First-principles data

According to PBEsol, a (100)-oriented surface of SrIr$_{2}$In$_{2}$ [P4/nmm] (4.5 Å thick film) has a surface energy of 0.80 J/m2. At the MACE-MPA-0 (machine-learned potential) level, a (10-10)-oriented surface of BaThSb$_{2}$ [R-3m] (9.3 Å thick film) (remark: doubtful: the cells may differ in a second way, such as a distortion that only some of them made, so their differences needn't come from the stated change) shows a surface energy of 0.95 J/m2. When Ta (Im-3m) is measured, the mean surface energy is 2.5 J/m² (solid-vapor, at the melting point). According to SCAN+rVV10, the (001) surface of Ta [Im-3m] (14.8 Å film) (remark: doubtful: it includes the strain energy of another functional's geometry) has a surface energy of 2.85 J/m2. At the HSE06 level, the (100) surface of Ca2SnO4 [Pbam] (14.3 Å film) shows a surface energy of 1.67 J/m2. According to SevenNet-l3i5 (machine-learned potential), a (001)-oriented surface of NdSF [P4/nmm] (6.8 Å thick film) has a surface energy of 0.53 J/m2. At the vdW-DF3-opt1 level, a (10-10)-oriented surface of ZrRh$_{3}$Ge$_{2}$ [P6$_{3}$/mmc] (7.3 Å thick film) shows a surface energy of 2.09 J/m2. At the HSE06 level, a (010)-oriented surface of SrAg$_{2}$InGa [Imm2] (8.9 Å thick film) (remark: doubtful: it includes the strain energy of another functional's geometry) shows a surface energy of 0.73 J/m2. At the PBEsol+D3 level, the (010) surface of BaMgSi [Pnma] (9.5 Å film) shows a surface energy of 1.04 J/m2. At the r²SCAN level, a (110)-oriented surface of MgCe [Pm-3m] (8.0 Å thick film) (remark: doubtful: the cell isn't fully relaxed) shows a surface energy of 0.70 J/m2. According to LDA, a (010)-oriented surface of SrAgBiSe$_{3}$ [P2$_{1}$/m] (6.3 Å thick film) (remark: doubtful: it includes the strain energy of another functional's geometry) has a surface energy of 0.69 J/m2. According to BLYP, the (11-20) surface of LaZnSi [P63/mmc] (6.3 Å film) (remark: doubtful: it includes the strain energy of another functional's geometry) has a surface energy of 1.00 J/m2. According to r²SCAN, a (010)-oriented surface of BaFeN$_{3}$ [C2/m] (4.4 Å thick film) (remark: doubtful: the cells may be in different spin or electronic states, so their differences needn't come from the stated change) has a surface energy of 0.47 J/m2. At the HISS level, a (010)-oriented surface of Sc$_{2}$ZrCoCu$_{2}$Al$_{3}$ [Amm2] (22.6 Å thick film) (remark: doubtful: it includes the strain energy of another functional's geometry) shows a surface energy of 1.55 J/m2. According to HSE06, a (101)-oriented surface of Ti$_{3}$Zn$_{2}$Ga [P4/mmm] (8.1 Å thick film) (remark: doubtful: it includes the strain energy of another functional's geometry) has a surface energy of 2.11 J/m2. At the PBEsol level, the (100) surface of Li3ClI2 [Imm2] (6.4 Å film) shows a surface energy of 0.17 J/m2. At the PET-MAD-S 1.6 (machine-learned potential) level, a (100)-oriented surface of K2NiF4-type potassium tetrafluorozincate (10.2 Å thick film) shows a surface energy of 0.44 J/m2. At the PET-OMAD-S (machine-learned potential) level, a (10-10)-oriented surface of InAl$_{2}$C [P6$_{3}$/mmc] (13.5 Å thick film) shows a surface energy of 1.19 J/m2. According to WC, a (001)-oriented surface of plutonium monoantimonide [Fm-3m] (6.2 Å thick film) (remark: doubtful: it includes the strain energy of another functional's geometry) has a surface energy of 0.70 J/m2. At the PET-MAD-S 1.6 (machine-learned potential) level, a (110)-oriented surface of SrZrPt$_{2}$ [P4/mmm] (12.0 Å thick film) shows a surface energy of 0.98 J/m2. According to MACE-MPA-0 (machine-learned potential), a (110)-oriented surface of CrRu$_{2}$Zn [P4/mmm] (8.1 Å thick film) has a surface energy of 2.17 J/m2. According to r²SCAN, a (010)-oriented surface of germania [Cc] (13.4 Å thick film) (remark: doubtful: the cells may differ in a second way, such as a distortion that only some of them made, so their differences needn't come from the stated change) has a surface energy of 1.01 J/m2. According to r²SCAN, a (010)-oriented surface of K$_{2}$HgTe$_{2}$ [C2/m] (10.6 Å thick film) has a surface energy of 0.14 J/m2. According to HSE06, the (101) surface of ThCl4 [I41/a] (11.5 Å film) has a surface energy of 0.08 J/m2. According to r²SCAN, the (100) surface of MnFe2Ni3 [P4/nmm] (7.0 Å film) has a surface energy of 2.25 J/m2.